crystal	space group	system	theory	remark	result
Au1 Ir2 Si2	I4/mmm, tetragonal	-	r2SCAN+SOC	-	computed bandgap energy 0.00 eV
VCuZn6	P4/mmm	neutral Zn-on-V antisite, 32-atom cell	optB88-vdW	-	mean density of states in a window of roughly ±0.4 eV centred on EF 0.382 states/eV per atom; spin polarisation near the Fermi level 10.83 %; net μ_spin per cell 2.559 μ_B; highest spin magnetic moment among all atomic sites 1.257 μ_B
ordered PdIn₀.₅Ga₀.₅ (110) surface	P4/mmm, tetragonal	slab thickness = 4.3 Å	DFT-PBEsol	-	mean density of states in a window of roughly ±0.2 eV centred on EF 0.466 states/eV per atom
Mg3RhPt2	P-3m1	neutral Pt-on-Mg antisite (next to 7 Pt and 1 Rh), 48-atom cell, from the pure elements	rev-vdW-DF2	doubtful: it includes the strain energy of another functional's geometry	formation energy E_f 1.69 eV
chalcopyrite CdGeAs₂	I4̄2d, tetragonal	phosphorus substitutional on arsenic, site fraction 1/16	DFT-r2SCAN	-	substitution energy E_sub 0.00 eV
Al1 Au1 Ta2 (110) surface	P4/mmm, tetragonal	slab thickness = 8.1 Å	WC	-	mean density of states in a window of roughly ±0.2 eV centred on EF 0.577 states/eV per atom
Co1 Fe1 Pt2	I4/mmm, tetragonal	-	SOGGA11	-	mean density of states in a window of roughly ±0.4 eV centred on EF 0.974 states/eV per atom; spin polarisation near the Fermi level -47.79 %; highest spin magnetic moment among all atomic sites 3.000 μ_B
BaSrCu2Si2	P-3m1	(11-20) surface, 4.1 Å film	DFT-r2SCAN	-	specific surface energy 0.88 J m⁻²
In1 La2 Rh2	P4/mbm, tetragonal	cerium substitutional on lanthanum, site fraction 1/12	DFT-r2SCAN	-	substitution energy E_sub -0.19 eV
Ni3 P4 Ru1 Y2	P4̄m2, tetragonal	-	DFT-r2SCAN	-	mean density of states in a window of roughly ±0.4 eV centred on EF 0.425 states/eV per atom
Ba1 Br2 Hg1 O2 Pb1	Cm, monoclinic	neutral vacant lead site, relative to the pure elements, supercell of 28 atoms	r2SCAN+rVV10	-	formation energy E_f 5.29 eV
Ca2CuO3	Immm	Zr substituting for Cu, 20% Zr	DFT (LDA)	-	mean density of states in a window of roughly ±0.4 eV centred on EF 0.247 states/eV per atom
In1 Mg3	P6₃/mmc, hexagonal	-	DFT-r2SCAN	-	mean density of states in a window of roughly ±0.4 eV centred on EF 0.410 states/eV per atom
B11 Pd1 Si4	P1, triclinic	distant dopant pair	DFT-HSE06	-	computed maximum bandgap in the neighbourhood of the Fermi energy 0.380 eV; computed HOMO-LUMO gap 0.380 eV
Cs2 F5 Na1 Nb1 O1	I4mm, tetragonal	neutral vacant cesium site, 30-atom simulation cell	DFT-r2SCAN	-	mean outward relaxation of the nearest neighbours around the defect 0.042 Å; displacement d_max of the most displaced host atom 0.138 Å
Ge1 Mg2 Si1 Sr2	P4mm, tetragonal	-	MS-B86bl	-	mean density of states in a window of roughly ±0.4 eV centred on EF 0.097 states/eV per atom